Calculated properties

Calculations on BaRhO6I (#149) with DD-r²SCANH yield a theoretical lowest direct band-gap energy E_dir of 4.489 eV.
Calculations on Ru9Pt (#187) with PET-OMat-S (machine-learned potential) (remark: without LO-TO splitting) yield a top zone-centre optical mode of 260 cm-1.
With MACE-MPA-0 (machine-learned potential), we obtain for TaNb9 (P4/mmm) (+1% biaxial strain in the (001) plane) an E_strained − E_unstrained of 2.457 meV atom⁻¹ and a mean in-plane stress (negative in compression) of 2.112 GPa.
Calculations on SiBi4Se7 (#164) (-3% biaxial strain in the (0001) plane) with TASK yield a theoretical lowest direct band-gap energy E_dir of 1.063 eV.
Calculations on MgPb3S4 (#166) with r²SCAN yield a theoretical E_gap of 0.62 eV.
Calculations on ordered Ba0.5Ca0.5Se0.5Te0.5 (#8) with PET-OMAD-S+D3(BJ) (machine-learned potential) yield a formation energy per atom of -1.86 eV/atom.
With HSE06, we obtain for Zn5Ir6Al (Immm) a volume of 13.5 A^3/atom.
Calculations on Co4Pt5In (#123) with r²SCAN yield a formation energy per atom of -0.16 eV/atom.